We ran HISS+SOC on ZrRuSi (zirconium ruthenium silicide) (space group P-62m, no. 189) and found that its D(E) averaged from about 0.2 eV below to about 0.2 eV above E$_F$ is 0.312 states/eV per atom. When Pb$_2$SiGe$_2$ (space group Cm, no. 8) is calculated with LAK, the D(E) averaged from about 0.2 eV below to about 0.2 eV above E$_F$ is 0.120 states/eV per atom.